DFT results

low-density a-InGaZnO4 (ρ = 5.53 g/cm³), In atom (bonded to 6 O; to 5 O without the defect; 2.50 Å from the defect) at interstitial H (charge -1; as a hydroxyl; nearest metals In at 2.5 Å, Ga at 2.5 Å, Ga at 2.6 Å, Zn at 2.6 Å and In at 3.1 Å) by HSE06 on r2SCAN geometries (remark: such values missed their lab check, which had only other elements; a learned potential made the glass; metals trap two of the electrons, and in HSE06 such forms are almost never as stable as charge +1; includes a lasting rearrangement of the glass) => ¹¹⁵In quadrupolar coupling constant C_Q 185 MHz